Calculated properties

methylated amorphous SiO2 with 2.8 × 10¹⁴ Si-CH3/cm² and 1.4 × 10¹⁴ OH/cm² (SiOCH model), reaction [C2H2O2]H* + RuO4 → [C2H2O2]ORuO2(OH)* at a full inhibitor layer of acetic acid (bound by AcOH + OH* → C2H3O2* + H2O; 0.7 per nm²), simulation cell cross-section 1.45 nm² by HSE06-D3(BJ)//r²SCAN+rVV10 (remark: not checked against measurements; its electronic state is in doubt; one patch of a glass that a learned potential made; the slab may have a lower form) => transition-state energy referenced to the reactants at infinite separation 0.75 eV, activation barrier relative to the adsorbed state 1.42 eV
amorphous-phase Al2O3, reaction Al-O + H2O → Al-OH + H-O of one molecule with one Al-O bond, for one 1.72 Å Al–O bond chosen for its low-energy transition state, attacked Al coordinated by 4 O, leaving O by 3 Al, Al–O–Al angles 127° and 148° to that bond by r²SCAN+rVV10 (remark: barely checked against measurements; a learned potential made the glass; other bonds change too; probably about 0.2 eV too low, to judge by coupled cluster on molecules; the search is unsure in glasses with a metal; the attacked bond doesn't fully break; includes a lasting rearrangement of the glass; a higher saddle may lie on the way) => saddle-point energy (isolated molecule + pristine glass taken as zero) -0.42 eV
clean ruthenium (0001) surface, reaction [C5H9O2]* + HfCl4 → Cl* + [C5H9O2]HfCl3* at a full inhibitor layer of pivalic acid (bound by tBuCOOH → C5H9O2* + ½ H2; 3.8 per nm²), simulation cell cross-section 1.57 nm² by optB88-vdW//r²SCAN+rVV10 (remark: not checked against measurements; the top may be a constrained point on the way into the layer) => transition-state energy referenced to the reactants at infinite separation 0.42 eV
a-Si3N4 surface bearing 4.3 NH2 groups and 4.3 NH groups per nm², reaction RuO4 → RuO4* (in which the surface's Si-N bond parts), simulation cell cross-section 1.16 nm² by r²SCAN+rVV10 (remark: this method missed its lab check on barriers; an unconfirmed saddle; its edge-sharing tetrahedra may be unusually reactive; one patch of a glass that a learned potential made; the slab has a lower form) => transition-state energy referenced to the reactants at infinite separation 0.40 eV
bare TiN(100), reaction Ru(tmm)(CO)3 → Ru(tmm)(CO)2* + CO* (Ru(tmm)(CO)3 = tricarbonyl(trimethylenemethane)ruthenium) at a full inhibitor layer of trichloro(propyl)silane (bound by Si(nPr)Cl3 → SiC3H7Cl2* + Cl*; 1.7 per nm²), less one molecule per cell,, 1.78 nm² cell by rev-vdW-DF2//r²SCAN+rVV10 (remark: not checked against measurements; from a constrained structure, not a true saddle; its electronic state is in doubt) => transition-state energy referenced to the reactants at infinite separation -0.06 eV, activation barrier relative to the adsorbed state 0.93 eV, ΔETS = ETS(with inhibitor) − ETS(without inhibitor), best site on each surface 0.24 eV
bare Cu(111), reaction Hf(NEtMe)4 → Hf(NEtMe)3* + NEtMe* (Hf(NEtMe)4 = tetrakis(ethylmethylamido)hafnium) at a full inhibitor layer of acetylacetone (enol) (bound by Hacac → C5H7O2* + ½ H2; 2.7 per nm²), less one molecule per cell,, 1.48 nm² cell by r²SCAN+rVV10 (remark: not checked against measurements; an unconfirmed saddle; the inhibitors move aside, over an unknown barrier) => transition-state energy referenced to the reactants at infinite separation 0.03 eV, activation barrier relative to the adsorbed state 1.20 eV, ΔETS = ETS(with inhibitor) − ETS(without inhibitor), best site on each surface 1.55 eV
OH-terminated a-MoO3 (4.1 OH/nm²) as a model for molybdenum native oxide, reaction O-H* + HfCl4 → O-HfCl3* + HCl at a full inhibitor layer of aniline (bound by aniline + OH* → C6H6N* + H2O; 2.7 per nm²), less one molecule per cell,, simulation cell cross-section 1.46 nm² by HSE06-D3(BJ)//r²SCAN+rVV10 (remark: not checked against measurements; from a constrained structure, not a true saddle; one patch of a glass that a learned potential made) => transition-state energy referenced to the reactants at infinite separation -0.67 eV, activation barrier relative to the adsorbed state 0.51 eV, ΔETS = ETS(with inhibitor) − ETS(without inhibitor), best site on each surface -0.16 eV
clean molybdenum (110) surface, reaction Mo(MeCp)(CO)2(NO) → Mo(MeCp)(CO)2* + NO* (Mo(MeCp)(CO)2(NO) = dicarbonyl(methylcyclopentadienyl)(nitrosyl)molybdenum), simulation cell cross-section 1.12 nm² by r²SCAN+rVV10 (remark: this method missed its lab check on barriers) => transition-state energy referenced to the reactants at infinite separation -5.02 eV
Si28B6P4O75 glass (a borophosphosilicate with Si, B and P in the atomic proportions 14:3:2), reaction P=O + NH3 → P(NH2)-OH of one molecule with one P=O bond, averaged over 3 representative bonds by rev-vdW-DF2 on r²SCAN+rVV10 geometries (remark: barely checked against measurements; the glass is a bond-switching model; probably about 0.2 eV too low, to judge by coupled cluster on molecules) => saddle-point energy (isolated molecule + pristine glass taken as zero) 1.39 eV
clean tungsten (110) surface, reaction MoO2Cl2 → MoOCl2* + O* at a full inhibitor layer of butylphosphonic acid (bound by BuPO3H2 → PC4H10O3* + ½ H2; 5.4 per nm²), simulation cell cross-section 1.48 nm² by optB88-vdW//r²SCAN+rVV10 (remark: not checked against measurements; a higher saddle may lie on the way; other bonds change too; the inhibitors move aside, over an unknown barrier; the top may be a constrained point on the way into the layer) => transition-state energy referenced to the reactants at infinite separation 1.02 eV, ΔETS = ETS(with inhibitor) − ETS(without inhibitor), best site on each surface 5.31 eV
amorphous Ta2O5 surface bearing 4.7 OH groups per nm², reaction [C2H3O2]* + Ru(tmm)(CO)3 → [C2H3O2]Ru(tmm)(CO)2* + CO (Ru(tmm)(CO)3 = tricarbonyl(trimethylenemethane)ruthenium) at a full inhibitor layer of acetic acid (bound by AcOH + OH* → C2H3O2* + H2O; 3.9 per nm²), simulation cell cross-section 1.27 nm² by optB88-vdW//r²SCAN+rVV10 (remark: not checked against measurements; from a constrained structure, not a true saddle; one patch of a glass that a learned potential made; the slab has a lower form) => transition-state energy referenced to the reactants at infinite separation 0.85 eV, activation barrier relative to the adsorbed state 1.87 eV
amorphous TiO2 surface bearing 4.1 OH groups per nm², reaction O-H* + Ru(EtCp)2 → O-Ru(EtCp)* + EtCpH (Ru(EtCp)2 = bis(ethylcyclopentadienyl)ruthenium) at a full inhibitor layer of butanethiol (bound by BuSH + OH* → C4H9S* + H2O; 2.7 per nm²), less one molecule per cell,, simulation cell cross-section 1.46 nm² by optB88-vdW//r²SCAN+rVV10 (remark: not checked against measurements; one patch of a glass that a learned potential made) => transition-state energy referenced to the reactants at infinite separation 0.87 eV, activation barrier relative to the adsorbed state 1.96 eV, ΔETS = ETS(with inhibitor) − ETS(without inhibitor), best site on each surface 0.84 eV, reaction energy from the separated reactants to the adsorbed products -0.69 eV, reaction energy to the fully separated products, referenced to the separated reactants 0.99 eV
amorphous HfO2 surface bearing 6.7 OH groups per nm², reaction O-H* + Hf(NEtMe)4 → O-Hf(NEtMe)3* + HNEtMe (Hf(NEtMe)4 = tetrakis(ethylmethylamido)hafnium) at a full inhibitor layer of aniline (bound by aniline + OH* → C6H6N* + H2O; 4.2 per nm²), less one molecule per cell,, simulation cell cross-section 1.19 nm² by ωB97M-V//r²SCAN+rVV10 (remark: not checked against measurements; a surface atom is drawn up, over an unknown barrier; an unconfirmed saddle; one patch of a glass that a learned potential made) => transition-state energy referenced to the reactants at infinite separation 0.29 eV, ΔETS = ETS(with inhibitor) − ETS(without inhibitor), best site on each surface 2.54 eV
OSG network (SiCOH) of composition Si32C16O48H32 whose bridging units are 25% CH2, reaction Si-O + HBr → Si-Br + H-O of one molecule with one Si-O bond, minimum over the sampled bonds of this type by PBE0-D3(BJ) on r²SCAN+rVV10 geometries (remark: barely checked against measurements; the glass is a bond-switching model; probably about 0.2 eV too low, to judge by coupled cluster on molecules; the attacked bond doesn't fully break) => saddle-point energy (isolated molecule + pristine glass taken as zero) 0.79 eV
amorphous SiOCN with 11% H (modelled as Si40O40N18C10H14), reaction Si-N + NH3 → Si-NH2 + H-N of one molecule with one Si-N bond, mean over 3 typical bonds by PBE0-D3(BJ) on r²SCAN+rVV10 geometries (remark: barely checked against measurements; the glass is a bond-switching model; probably about 0.2 eV too low, to judge by coupled cluster on molecules; at some sites the attacked bond doesn't fully break; at some sites a higher saddle may lie on the way) => saddle-point energy (isolated molecule + pristine glass taken as zero) 2.72 eV